DFT results

| formula | case | method | remark | log10 of the pre-exponential factor for the reaction from the adsorbed state in s⁻¹ at 250 °C | lg(k/s⁻¹) for the reaction starting from the adsorbed state, 250 °C |
|---|---|---|---|---|---|
| amorphous SiO2 with 4.1 OH per nm² | reaction O-[C4H12NSi]* + AlMe3 → O-AlMe2* + [C4H12NSi]Me (AlMe3 = trimethylaluminium) at a full inhibitor layer of bis(dimethylamino)dimethylsilane (bound by SiMe2(NMe2)2 + H* → SiC4H12N* + C2H7N; 2.1 per nm²), 1.45 nm² cell, gas at 10 Pa | transition-state theory on r2SCAN+rVV10 | not checked against measurements; one patch of a glass that a learned potential made; the slab has a lower form; with estimated vibrations | 13.1 | -5.9 |
| Ru (0001), bare | reaction Ru(tmm)(CO)3 → Ru(tmm)(CO)2* + CO* (Ru(tmm)(CO)3 = tricarbonyl(trimethylenemethane)ruthenium) at a full inhibitor layer of thiophene (bound by thiophene → C4H4S*; 2.5 per nm²), less one molecule per cell,, lateral cell area 1.57 nm², under 10 Pa of gas | transition-state theory on r2SCAN+rVV10 | not checked against measurements; from a constrained structure, not a true saddle; the inhibitors move aside, over an unknown barrier; the top may be a constrained point on the way into the layer; with estimated vibrations | 12.8 | 9.0 |